Simulation summary

DFT (r2SCAN) run on CsBrF6 (space group R-3m), I_Br, 1 in 4 finished: a = 5.757 angstrom, c lattice constant = 15.70 angstrom, average distance from the dopant site to its 6 nearest neighbors = 1.991 angstrom, lattice volume change on a per-atom basis = 1.930 %
DFT (r2SCAN) run on MnCo2Sn (space group Fm-3m), Na substituting for Sn, 1 in 8 finished: a = 5.947 angstrom, average distance from the dopant site to its 8 nearest neighbors = 2.596 angstrom, lattice volume change on a per-atom basis = -0.178 %
DFT (r2SCAN) run on Ta2AgAl3 (space group P6_3/mmc) finished: a = 5.193 angstrom, c lattice constant = 8.111 angstrom
DFT (PBEsol) run on Pd3Ni7 (space group C2/m) finished: a = 13.01 angstrom, cell parameter along the b axis = 3.619 angstrom, c lattice constant = 5.100 angstrom
HSE06+D3 run on Hf2ZrS3Se3 (space group P31m) finished: a = 6.390 angstrom, c lattice constant = 6.186 angstrom, density = 5.931 g/cc, average nearest-neighbor distance ⟨d_NN⟩ = 2.578 angstrom, mean interlayer distance = 6.186 angstrom
DFT (r2SCAN) run on ordered Sr0.75Ca0.25S (space group P4/mmm), P_S (next to 6 Sr), 1 in 16 finished: a = 4.229 angstrom, c lattice constant = 11.96 angstrom, average distance from the dopant site to its 6 nearest neighbors = 3.040 angstrom, lattice volume change on a per-atom basis = 0.703 %
DFT (r2SCAN) run on PtSi2 (space group Pnnm), Sn_Pt, 1 in 8 finished: a = 5.517 angstrom, cell parameter along the b axis = 6.088 angstrom, c lattice constant = 3.002 angstrom, average distance from the dopant site to its 8 nearest neighbors = 2.828 angstrom, lattice volume change on a per-atom basis = 5.184 %
DFT (r2SCAN) run on BeCdSe2 (space group Pmn2_1), Mg_Be, 1 in 8 finished: a = 3.971 angstrom, cell parameter along the b axis = 8.140 angstrom, c lattice constant = 5.668 angstrom, average distance from the dopant site to its 4 nearest neighbors = 2.545 angstrom, lattice volume change on a per-atom basis = 2.804 %
DFT (r2SCAN) run on Al7NAs6 (space group R3), Si substituting for Al (site 1 of 3), 1 in 21 finished: a = 10.21 angstrom, c lattice constant = 9.468 angstrom, average distance from the dopant atom to the nearest neighboring atom = 1.849 angstrom, lattice volume change on a per-atom basis = -0.413 %
DFT (r2SCAN) run on Nb6WCN6 (space group Cm), P substituting for N (site 3 of 6), 1 in 12 finished: a = 18.18 angstrom, cell parameter along the b axis = 2.979 angstrom, c lattice constant = 5.928 angstrom, average distance from the dopant site to its 6 nearest neighbors = 2.346 angstrom, lattice volume change on a per-atom basis = 3.408 %
DFT (r2SCAN) run on Ni3Au3Te8 (space group R-3m) finished: a = 7.826 angstrom, c lattice constant = 19.85 angstrom
DFT (PBEsol) run on CaPdPtGe2 (space group I-4m2) finished: a = 4.291 angstrom, c lattice constant = 10.06 angstrom